Simulation summary

Sr2LaInTe4 (P2/m) was studied in r2SCAN+rVV10, where its volume equals 36.5 Å³ per atom.